Compound & System & Theory & Remark & Result \\
\hline
gaseous HfCl(OH)3 & name: chlorotrihydroxohafnium & binary-encounter-Bethe (BEB) theory on G0W0 levels//ωB97X-D3(BJ) & not checked against measurements & maximum total EI cross section 13.8 Å²; incident electron energy at maximum ionization cross section 82 eV \\
gaseous ZnMe(hmds) & name: (bis(trimethylsilyl)amido)(methyl)zinc & binary-encounter-Bethe (BEB) theory on Hartree-Fock orbitals with an ωB97M-V threshold & this method missed its lab check & maximum total EI cross section 30.9 Å² \\